r²SCAN predicts that a neutral Pd vacancy in PdNF (P-1) (36-atom cell, from the pure elements) (remark: doubtful: it relaxed to a cell whose proportions differ from the given one's by over 8%) has a formation enthalpy of 0.8 eV. r²SCAN predicts that vanadium at the Ta position in a sheet of Ta2CS2 (1 in every 14 substituted) (remark: doubtful) has a work function Φ of 5.6 eV. HSE gives N_O in Nb2O2F3 (#15) (1 in every 8 substituted) (remark: doubtful: a missing or small moment may come from starting with too little spin, or none) a substitutional energy of 2.9 eV. PBEsol+D3 gives O_F (site 6 of 6) in ZnAs2F12 (#2) (1 in every 36 substituted) (remark: doubtful: it includes the strain energy of another functional's geometry) a substitutional energy of 3.4 eV. HSE gives La2YNi2B2N3 (I4/mmm) a D(E) averaged from about 0.4 eV below to about 0.4 eV above E_F of 0.330 states/eV per atom. rVV10 gives Mg3Sn5O8 (P4mm) a V/N of 17 Å³/atom. r²SCAN predicts that the (010) face of Zn2HgSSe2 (#8) (d_slab = 8.0 Å) has an ionization potential (IP) of 5.9 eV. GFN1-xTB (tight binding) predicts that In3P2As (#6) has an incompressibility of 63 GPa.